Simulation summary

r²SCAN run on cadmium selenide (F-43m), under [110] uniaxial tensile stress finished: transverse strain along [001] at 15% tensile strain = -14.2 %, transverse strain along [001] at 17.5% tensile strain = -17.1 %, transverse strain along [001] at 20% tensile strain = -20.3 %, transverse strain along [001] at 22.5% tensile strain = -23.5 %
r²SCAN+rVV10 run on amorphous SiO2 slab bearing 4.1 OH per square nanometer of surface, band of the rock of CH2 bonded to C and Si (mixed with the rock of CH3 bonded to C; rock of CH2 bonded to two C; one mode per cell) at the reacting site before the step O-H* + O-Si(nPr)Cl2* → (O)2Si(nPr)Cl* + HCl (earlier: Si(nPr)Cl3 binds at O-H and loses Cl as HCl), slab model with a cell area of 1.5 nm² (remark: not checked against measurements; one small patch, and a learned potential made the glass) finished: infrared intensity I_⊥ (per cell, field perpendicular to the surface plane) = 4.0 km/mol
ωB97M-V//ωB97X-D3(BJ) run on the gas-phase dissociation ScCl2(OtBu)⁻ → ScCl(OtBu) + Cl⁻ (remark: not checked against measurements) finished: energy change on dissociation at 0 K = 2.91 eV
DD-RSH-CAM run on cadmium telluride, substitutional Ge on the Te site (remark: a further charge may be stable) finished: lowest stable net charge = -2 e
LAK on r²SCAN geometries run on amorphous 1:3:2 indium-gallium-zinc oxide, Ga atom (bonded to 4 O; 2.81 Å from the defect) at an O vacancy holding one H (charge +1; as H on metal; the missing O was bonded to 2 In and 1 Ga; nearest metals In at 1.9 Å, In at 2.1 Å, Ga at 2.8 Å, Zn at 3.3 Å and Ga at 3.4 Å) (remark: such values missed their lab check; a learned potential made the glass) finished: quadrupole interaction constant C_Q of the ⁷¹Ga nucleus = 27.7 MHz
PBEsol ΔSCF on r²SCAN geometries run on 4H-silicon carbide (P63mc), Au interstitial defect, 4H polytype, charge -1, on the Si site with 4 C at 1.88 to 1.89 Å, atom: Si with 3 C at 1.86 to 1.98 Å, 1 Au at 2.27 Å and 5 Si at 2.34 to 2.48 Å, part of the defect (remark: such values missed their lab check; the frozen core may make Si's shifts 10 to 20% too large) finished: Si 2p core-level binding energy shift relative to the average over Si sites in the perfect crystal = -0.77 eV
ωB97X-D3(BJ) run on saddle point for the gas-phase SiBr2Cl2 + HCl → SiBrCl3 + HBr protonolysis reaction, singlet-state reaction finished: interatomic distance R(H-Br) of the incipient bond = 1.85 Å, Mayer bond order of the developing hydrogen–bromine bond = 0.30
r²SCAN+rVV10 on rev-vdW-DF2 geometries run on H-passivated Ge(100)-2×1 surface with H–Ge–Ge–H dimers, ordered monolayer of the alkene C14H12 (Ge-H* + R-CH=CH2 → Ge-CH2CH2R*, R = biphenyl-4-yl), surface density 3.13 molecules per nm², 2 in each cell (remark: this kind of calculation missed its lab check; such changes were mostly too negative) finished: work function change upon coating (vacuum level shift, no band bending) = -0.54 eV